First-principles data

Within r2SCAN on HSE06 geometries, F on O's site next to N on O's site in monoclinic HfO2 in P21/c (charge -1, spin 1/2, on the O site with 4 Hf at a mean 2.20 Å and the O site with 3 Hf at a mean 2.08 Å, about C1 symmetry, nucleus: Hf with 6 O at 2.07 to 2.28 Å and 1 F at 2.17 Å, with the most spin) is found to have a spin-up minus spin-down electron count in the atom's Voronoi cell of 0.258 electrons.
Within r2SCAN on HSE06 geometries, Taᵢ in diamond cubic silicon in Fd3̄m (charge 0, spin 1/2, about C3v symmetry, nucleus: Si with 4 Si at 2.36 Å, 5.93 Å from the atom with the most spin, mean of 3 alike) (remark: sensitive to the k-mesh) is found to have a spin-up minus spin-down electron count in the atom's Voronoi cell of 0.007 electrons.